DFT results

AgCuZnSnTe4 (space group I-4); r²SCAN+rVV10; density of states at the Fermi level with spin-orbit coupling: 0.03 per eV per atom
Ac3ZnFe2O9 (space group P-3m1); r²SCAN+U; density of states at the Fermi level with spin-orbit coupling: 0.11 per eV per atom
Hf-Ni-Al compound Hf4Ni15Al (space group P4/mmm); r2SCAN meta-GGA; density of states at the Fermi level with spin-orbit coupling: 0.23 per eV per atom; E_coh with spin-orbit coupling: 5.28 eV/atom
lanthanum tin oxide La3Sn2O (space group Pnma); r2SCAN meta-GGA; density of states at the Fermi level with spin-orbit coupling: 0.38 per eV per atom
Hf-Mn-Ru compound Hf2MnRu (space group P4/mmm); r2SCAN meta-GGA; density of states at the Fermi level with spin-orbit coupling: 0.59 per eV per atom; E_coh with spin-orbit coupling: 5.77 eV/atom
barium gold silicide BaAu2Si2 (space group I4/mmm); r2SCAN meta-GGA; density of states at the Fermi level with spin-orbit coupling: 0.37 per eV per atom
hafnium zirconium copper germanide HfZrCuGe4 (space group Cmcm); r2SCAN meta-GGA; density of states at the Fermi level with spin-orbit coupling: 0.26 per eV per atom
ordered Ta0.5Nb0.5Cr2 (space group F-43m); r2SCAN meta-GGA; density of states at the Fermi level with spin-orbit coupling: 0.92 per eV per atom; E_coh with spin-orbit coupling: 4.53 eV/atom
vanadium antimonide VSb2 (space group Fddd); r2SCAN meta-GGA; density of states at the Fermi level with spin-orbit coupling: 0.36 per eV per atom
yttrium rhodium platinum boride YRh2PtB (space group P4/mmm); r2SCAN meta-GGA; density of states at the Fermi level with spin-orbit coupling: 0.04 per eV per atom; E_coh with spin-orbit coupling: 6.07 eV/atom
Nd-Pt compound Nd3Pt4 (space group R-3); r2SCAN meta-GGA; density of states at the Fermi level with spin-orbit coupling: 0.45 per eV per atom
Ca-Ga-Bi compound CaGa2Bi (space group P4/mmm); r2SCAN meta-GGA; density of states at the Fermi level with spin-orbit coupling: 0.47 per eV per atom
Y-Pd-Au compound Y5Pd2Au (space group I4/mcm); r2SCAN meta-GGA; density of states at the Fermi level with spin-orbit coupling: 0.84 per eV per atom
RaSrCu3AmO7 (space group Pmm2); r2SCAN meta-GGA; density of states at the Fermi level with spin-orbit coupling: 0.36 per eV per atom
YbIrGe (space group Pnma); r2SCAN meta-GGA; density of states at the Fermi level with spin-orbit coupling: 2.09 per eV per atom
Sr2FeHfO6 (space group P4/mmm); r²SCAN+U; density of states at the Fermi level with spin-orbit coupling: 0.07 per eV per atom
Hf-Pd-Bi compound Hf6PdBi2 (space group P-62m); r2SCAN meta-GGA; density of states at the Fermi level with spin-orbit coupling: 0.53 per eV per atom
Pt-Cu-In compound Pt2CuIn (space group P4/mmm); r2SCAN meta-GGA; density of states at the Fermi level with spin-orbit coupling: 0.27 per eV per atom
Ba2Au5In3 (space group Ibam); r2SCAN meta-GGA; density of states at the Fermi level with spin-orbit coupling: 0.41 per eV per atom
rubidium uranium tin selenide Rb3U3SnSe8 (space group R-3m); r²SCAN+rVV10; density of states at the Fermi level with spin-orbit coupling: 0.31 per eV per atom
Sc-Ta-Ru compound ScTa2Ru (space group Immm); r2SCAN meta-GGA; density of states at the Fermi level with spin-orbit coupling: 0.70 per eV per atom; E_coh with spin-orbit coupling: 6.56 eV/atom
Ca-Au-Sn compound Ca2Au2Sn (space group P4/mbm); r2SCAN meta-GGA; density of states at the Fermi level with spin-orbit coupling: 0.37 per eV per atom
Pt-Ag-Au compound Pt4AgAu4 (space group I4/mmm); r2SCAN meta-GGA; density of states at the Fermi level with spin-orbit coupling: 0.60 per eV per atom
Th-Bi compound ThBi (space group Pm-3m); r²SCAN+rVV10; density of states at the Fermi level with spin-orbit coupling: 0.60 per eV per atom